DFT results

Q: What does DFT (r2SCAN) give for Sc5Ru4Zn (space group P4/mmm)?
A: The imaginary part of the dielectric constant due to interband transitions at 3 eV is 13 and the imaginary part of the dielectric constant due to interband transitions at 5 eV is 13.

Task: estimate the r2SCAN+U result for Fr3NpF6 (space group C2/m).
Answer: d_NN(Np–F) 2.32 angstrom and d_NN(Fr–F) 2.98 angstrom

Q: What does DFT (r2SCAN) give for CsCr(SeO4)2 (space group P-3)?
A: The ab-plane effective electron mass is 5.0 m₀.

Task: estimate the r2SCAN+U+rVV10 result for Tl2VCl3F (space group Immm).
Answer: magnitude of the V spin magnetic moment with spin-orbit coupling 2.19 μ_B